- V5Cr4Al (space group P4/mmm, No. 123): r2SCAN meta-GGA calculated bandgap energy 0.00 eV
- Ba2PtZn2 (space group C2/m, No. 12): r2SCAN meta-GGA (remark: metallic, and in good metals electrons carry most of the heat) B/G 2.37, longitudinal elastic wave velocity (v_l) 2.71 km s⁻¹, transverse sound velocity 1.41 km s⁻¹, average speed of sound 1.57 km s⁻¹, Debye temperature θ_D 151 K, minimum phonon thermal conductivity 0.32 W/mK
- LiTlMoBr6 (space group P-3, No. 147): HSE06 hybrid DFT calculated bandgap energy 0.88 eV
- Nd2Cu2Cd (space group Cmmm, No. 65): r2SCAN meta-GGA G 18.1 GPa, elastic modulus 49.5 GPa, Poisson's ratio (μ) 0.37, ρ 7.64 g/cm^3, K 60.4 GPa, universal anisotropy index A^U 1.2
- Tl3Pb2SbS6 (space group C2/m, No. 12): r2SCAN+rVV10 shifted to the HSE06 gap calculated blueshift of the absorption onset from the bandgap 0.32 eV, E_onset (direct absorption, α = 10/μm) 1.37 eV, coefficient of direct absorption for 589 nm light 11 per μm, ideal solar cell efficiency for a 0.5 μm thick absorber with direct absorption only 14.4 %
- CaRh4Sn6 (space group I-42m, No. 121): r2SCAN meta-GGA plasma frequency 2.91 eV, rms electron group velocity at E_F 5.09 ×10⁵ m/s, ρλ 33.0 ×10⁻¹⁶ Ω m², lowest Drude plasma frequency 2.04 eV, maximum plasma energy ħω_p 3.27 eV, product of bulk resistivity and mean free path (ρ_0λ) along the optimal axis 27.3 ×10⁻¹⁶ Ω m²
- BaAuAl2Si (space group I4mm, No. 107): r2SCAN meta-GGA imaginary part of the interband dielectric function at 3 eV 17, imaginary part of the interband dielectric function at 5 eV 6.6
- ordered MoTe1.5Se0.5 (space group Pm, No. 6): r2SCAN+rVV10 electron occupation of the 4d subshell per molybdenum atom 5.3, E_F-referenced center of mass of the occupied Mo 4d partial DOS -2.86 eV, electron occupation of the 5s subshell per tellurium atom 1.8, E_F-referenced center of mass of the occupied Te 5s partial DOS -11.53 eV, electron occupation of the 5p subshell per tellurium atom 4.1, E_F-referenced center of mass of the occupied Te 5p partial DOS -3.21 eV
- Ag6Ga2Al3 (space group R-3m): r2SCAN meta-GGA volume per atom 16.7 A^3/atom
- LaAsO (space group P21/m): r2SCAN meta-GGA lightness (L*) 53, colour parameter a* 0.00, color parameter b* -12, CIELAB chroma C* 12
- Tl3CuCd2F9 (space group C2/m, No. 12): HSE06 hybrid DFT magnitude of the largest Cu magnetic moment within atomic spheres 0.83 μ_B
- V8GaC4 (space group C2/m, No. 12): r2SCAN meta-GGA DOS at the Fermi level 0.69 per eV per atom
- Rb2MnU3O11 (space group R-3c, No. 167): r2SCAN+U site-projected magnetic moment of Mn 4.28 μ_B, site-projected magnetic moment of U 0.05 μ_B
- YScCr2O6 (space group R3, No. 146): r2SCAN+U bulk modulus B 181 GPa
- MgCrAu14 (space group P4/mmm, No. 123): r2SCAN meta-GGA electron occupation of the 3d subshell per chromium atom 5.0, E_F-referenced center of mass of the occupied Cr 3d partial DOS -1.62 eV, electron occupation of the 5d subshell per gold atom 9.8, E_F-referenced center of mass of the occupied Au 5d partial DOS -4.49 eV
- AgVBr4 (space group C2/c, No. 15): r2SCAN+U+rVV10 site-projected magnetic moment of V 1.90 μ_B
- Ba2BiCoO6 (space group I4/mmm, No. 139): r2SCAN+U stiffness coefficient c11 204 GPa, stiffness coefficient c12 41.8 GPa, stiffness coefficient c13 81.5 GPa, stiffness coefficient c33 280 GPa, stiffness coefficient c44 76.3 GPa, stiffness coefficient c66 67.1 GPa
- Ag2MnCl4 (space group I-42m, No. 121): HSE06 hybrid DFT calculated E_g^dir 3.66 eV
- Mo2NiPt8 (space group C2/m, No. 12): r2SCAN meta-GGA electron occupation of the 4d subshell per molybdenum atom 5.1, E_F-referenced center of mass of the occupied Mo 4d partial DOS -3.18 eV, electron occupation of the 3d subshell per nickel atom 8.7, E_F-referenced center of mass of the occupied Ni 3d partial DOS -1.95 eV, electron occupation of the 5d subshell per platinum atom 8.9, E_F-referenced center of mass of the occupied Pt 5d partial DOS -3.78 eV
- Y4Mo4O11 (space group Pbam): r2SCAN+U c-axis hole effective mass 1.8 m0
- CsErCdTe3 (space group Cmcm, No. 63): r2SCAN+rVV10 bulk modulus B 23 GPa
- Ra2CrPuO6 (space group Fm-3m, No. 225): HSE06 hybrid DFT calculated E_g^dir 2.66 eV
- K2SrPuF8 (space group I-4m2, No. 119): r2SCAN+U volume per atom 16.4 A^3/atom
- Zr2Nb2Pt (space group I4/mmm, No. 139): r2SCAN meta-GGA width of the energy range where the principal components of Re ε differ in sign 0.00 eV, mean imaginary dielectric constant ε₂ due to interband transitions at wavelengths of 800 to 2500 nm 51